Computed values

Ag₂In₂Te₃S(110) surface (space group #5), S termination above In, from the bulk band edges
functional: HSE06
electron affinity: 4.8 eV

Ca₂MgCrN₄(110) surface (space group #31), Mg termination above CaN, from the bulk band edges
functional: r2SCAN
electron affinity: 0.9 eV

AgGaTe2 (space group I-42d), (101) surface, ending in Te over Ga, from the bulk band edges
functional: r²SCAN+rVV10
electron affinity: 4.4 eV

Cd₂ZnTe₃(010) surface (space group #9), CdZnTe₂ termination above Te, from the bulk band edges
functional: HSE06
electron affinity: 4.0 eV

Cu2HgGeTeS3 (space group Cm), (110) surface, ending in half a plane of Hg over S, from the bulk band edges
functional: HSE06
electron affinity: 4.8 eV

NiPdO3 (space group R-3), (01-12) surface, ending in 2 O over Ni, from the bulk band edges
functional: HSE06
electron affinity: 4.4 eV

Ba₄ZrN₄(-113) surface (space group #2), BaN termination above Ba₂ZrN₂, BaN and BaN, from the bulk band edges
functional: HSE06
electron affinity: 0.4 eV

PbZrO₃ (lead(II) zirconate) (space group #55), (001) slab, 2 O termination above 2 Zr, from the bulk band edges
functional: r2SCAN
electron affinity: 2.0 eV